Simulation summary

Hf0.5Zr0.5O2/SiO2 on Si(001), O vacancy (charge +2; 2.8 Å into the amorphous Hf0.5Zr0.5O2 from the SiO2/Hf0.5Zr0.5O2 interface nearest the channel's lower face; nearest its centre are O at 0.2 Å, Zr at 2.1 Å and Hf at 2.2 Å) in a stack by PBEsol on HSE06 geometries (remark: atoms' shifts narrowly missed their lab check; one small model of the interface; atoms move off their sites; the defect has rebonded away from its first site) => defect-induced initial-state O 1s core-level shift for one atom 3.4 Å from the defect center 0.31 eV, defect-induced initial-state O 1s core-level shift for one atom 3.6 Å from the defect center 0.19 eV, defect-induced initial-state Hf 4f core-level shift for one atom 3.7 Å from the defect center 0.08 eV, defect-induced initial-state O 1s core-level shift for one atom 3.9 Å from the defect center 0.06 eV
amorphous Al2O3 on amorphous InGaZnO4, O vacancy with added N (charge +5; 1.9 Å into the amorphous InGaZnO4 from the interface; nearest its centre are N at 0.0 Å, O at 1.2 Å and O at 1.3 Å) in a stack by PBEsol on HSE06 geometries (remark: atoms' shifts narrowly missed their lab check; one small model of the interface; includes a wider rearrangement of the stack; an unsure alignment; atoms move off their sites; the passivant doesn't stay bonded at the defect) => defect-induced initial-state O 1s core-level shift for one atom 1.2 Å from the defect center 3.87 eV, defect-induced initial-state O 1s core-level shift for one atom 1.3 Å from the defect center 3.60 eV, defect-induced initial-state In 3d core-level shift for one atom 2.8 Å from the defect center 1.14 eV, defect-induced initial-state O 1s binding-energy shift for one atom 2.8 Å from the defect center (lower-valued of 2 site types at that distance) 0.73 eV, change in O 1s binding energy on introducing the defect (initial-state model, single atom, higher in value of 2 kinds of site 2.8 Å from the defect centre) 0.84 eV, defect-induced initial-state Zn 2p core-level shift for one atom 2.8 Å from the defect center 0.58 eV
amorphous layers of HfO2 and SiO2 between TiN(001) contacts with 1.7 × 10¹⁴ cm⁻² of additional oxygen, interstitial H (4.0 Å into the amorphous HfO2 from the electrode's outer plane; nearest its centre are H at 0.0 Å, Hf at 1.9 Å and Hf at 1.9 Å) in a stack by PBEsol on r2SCAN geometries (remark: atoms' shifts narrowly missed their lab check; one small model of the interface; the stack has a lower, rebuilt form; includes a wider rearrangement of the stack) => change in O 1s binding energy on introducing the defect (initial-state model, single atom, higher in value of 2 kinds of site 2.4 Å from the defect centre) 0.29 eV, defect-induced initial-state O 1s core-level shift for one atom 2.5 Å from the defect center 0.03 eV, defect-induced initial-state O 1s core-level shift for one atom 3.0 Å from the defect center -0.12 eV, defect-induced initial-state Hf 4f core-level shift for one atom 3.1 Å from the defect center -0.16 eV, defect-induced initial-state O 1s core-level shift for one atom 3.3 Å from the defect center -0.28 eV, defect-induced initial-state Hf 4f core-level shift for one atom 3.4 Å from the defect center 0.03 eV
a-HfO2-coated a-In3GaZn2O8, O vacancy with 2 Al in place of 2 Hf beside it (charge 0; 1.1 Å into the amorphous HfO2 from the interface; nearest its centre are O at 1.0 Å, Al at 1.4 Å and O at 1.4 Å) in a stack by PBEsol on HSE06 geometries (remark: atoms' shifts narrowly missed their lab check; one small model of the interface; includes a wider rearrangement of the stack; atoms move off their sites) => defect-induced initial-state O 1s core-level shift for one atom 3.8 Å from the defect center -0.16 eV, defect-induced initial-state Hf 4f binding-energy shift for one atom 3.9 Å from the defect center (lower-valued of 2 site types at that distance) -0.38 eV, change in Hf 4f binding energy on introducing the defect (initial-state model, single atom, higher in value of 2 kinds of site 3.9 Å from the defect centre) 0.37 eV, defect-induced initial-state Hf 4f binding-energy shift for one atom 4.1 Å from the defect center (lower-valued of 2 site types at that distance) 0.00 eV, change in Hf 4f binding energy on introducing the defect (initial-state model, single atom, higher in value of 2 kinds of site 4.1 Å from the defect centre) 0.13 eV, defect-induced initial-state O 1s core-level shift for one atom 4.2 Å from the defect center 0.09 eV
orthorhombic Hf0.5Zr0.5O2(100) slab supported on non-crystalline SiO2, O vacancy (charge +2; 0.4 Å into the orthorhombic Hf0.5Zr0.5O2 from the interface; nearest its centre are O at 2.2 Å, O at 2.3 Å and O at 2.3 Å) in a stack by PBEsol on HSE06 geometries (remark: atoms' shifts narrowly missed their lab check; one small model of the interface; the alloy is an ordered stand-in) => defect-induced initial-state O 1s core-level shift for one atom 2.2 Å from the defect center 0.62 eV, defect-induced initial-state O 1s binding-energy shift for one atom 2.3 Å from the defect center (lower-valued of 2 site types at that distance) 0.50 eV, change in O 1s binding energy on introducing the defect (initial-state model, single atom, higher in value of 2 kinds of site 2.3 Å from the defect centre) 0.59 eV, defect-induced initial-state Zr 3d core-level shift for one atom 2.3 Å from the defect center 0.56 eV, defect-induced initial-state Hf 4f core-level shift for one atom 2.4 Å from the defect center 0.27 eV, defect-induced initial-state O 1s core-level shift for one atom 2.5 Å from the defect center 0.32 eV
amorphous Al2O3 on amorphous InGaZn4O7, interstitial O (charge 0; 0.3 Å into the amorphous Al2O3 from the interface; nearest its centre are O at 0.0 Å, O at 1.5 Å and Al at 1.8 Å) in a stack by PBEsol on HSE06 geometries (remark: atoms' shifts narrowly missed their lab check; one small model of the interface) => change in O 1s binding energy on introducing the defect (initial-state model, single atom, higher in value of 2 kinds of site 3.1 Å from the defect centre) 0.05 eV, defect-induced initial-state In 3d core-level shift for one atom 3.1 Å from the defect center 0.13 eV, defect-induced initial-state Al 2p core-level shift for one atom 3.1 Å from the defect center -0.07 eV